wurtzite GaN with Nd on 16.7% of the cation sites, stress-free, one quasi-random Ga40Nd8N48 cell / PBEsol (remark: not checked against measurements) / c-axis longitudinal acoustic velocity with piezoelectric stiffening 6.64 km s⁻¹
monoclinic HfO2, cadmium substitutional on hafnium (Cd_Hf), net spin moment: 1 μB for charge -1, 0 μB for charge -2 / HISS (remark: one charge is never the lowest (negative U); the host also self-traps holes; from an extrapolated curve; such barriers missed their lab check, and real ones can be far lower) / hole capture barrier Eb (classical, CCD, initial charge state q = -2) 0.05 eV
m-ZrO2, missing oxygen atom (V_O), on O bonded to 4 Zr at 2.21 Å on average, magnetization 0 μB per cell at charge 0 and 1 μB per cell at charge -1 / HISS + one-dimensional multiphonon theory with HSE06 coupling (remark: from an extrapolated curve; near or past the s-wave limit, so it only shows fast capture; such values missed their lab check badly, and real capture can be far faster) / electron capture cross section by direct multiphonon emission at 300 K for the defect in charge state 0 1e-14 cm²
gas-phase reaction MoO2Br2 + NH3 → MoO2Br(NH2) + HBr / transition-state theory on r2SCAN-D4//PBE0-D3(BJ) (remark: not checked against measurements; the barrier from the reactants' complex may be much higher) / log10 of the pseudo-first-order rate constant in s⁻¹ at 100 Pa of co-reactant and 200 °C -4.4 / log10 of the pseudo-first-order rate constant in s⁻¹ at 100 Pa of co-reactant and 300 °C -3.1 / log10 of the pseudo-first-order rate constant in s⁻¹ at 100 Pa of co-reactant and 400 °C -2.2